- gas-phase dissociative ionization e⁻ + Si(NEtMe)(OMe)3 → Si(NEtMe)(OMe)2 + OCH3⁺ (rearranged) + 2 e⁻: PBE0-D3(BJ)//ωB97X-D3(BJ) (remark: not checked against measurements) thermochemical threshold Eth(0 K) 12.32 eV
- oxygen vacancy in an O-rich Mo(110)/m-HfO2(010)/Mo(110) stack (5.6 additional O per nm²), N = 9.4×10¹³ cm⁻², m-HfO2 site coordinated to 4 Hf, 6.8 Å from the electrode's outermost plane at interface 1: HSE06 (remark: one site in one model) defect charge state in electronic equilibrium with the electrode 0.00 e, number of electrons transferred from the defect to the electrode (Bader) 0.00, minimum Hf-Hf distance across the vacant site 3.37 Å
- hydroxylated m-HfO2(-111) with 2.3 terminal and 2.3 bridging OH groups per nm², reaction O-H* + HfCp2Cl2 → O-Hf(C5H5)2Cl* + HCl (first ligand exchange), periodic surface cell, 1.31 nm²: rev-vdW-DF2//r²SCAN+rVV10 (remark: not checked against measurements; the reference surface relaxed to a lower form; the surface rearranged as it relaxed) energy change on going from the separated reactants to the separated products -0.44 eV, best-site reaction energy including product desorption, from separated reactants to separated products (best of the sites found) -0.56 eV
- tetragonal YNiB4 (space group I4/mmm, tetragonal), r²SCAN geometry: PBEsol + Boltzmann transport with a constant relaxation time (remark: the same calculation in r2SCAN missed its lab check on Hall coefficients for a constant mean free path; a component's sign depends on the scattering that is assumed) ordinary Hall coefficient R0 at 295 K in a weak field parallel to a (negative for electron-like carriers) 2.35 ×10⁻¹⁰ m³/C, ordinary weak-field Hall coefficient at 295 K with the field along the c axis (negative for electron-like carriers) -12.9 ×10⁻¹⁰ m³/C, ordinary RH at 295 K (low-field limit, directional average, negative if electron-like) -2.74 ×10⁻¹⁰ m³/C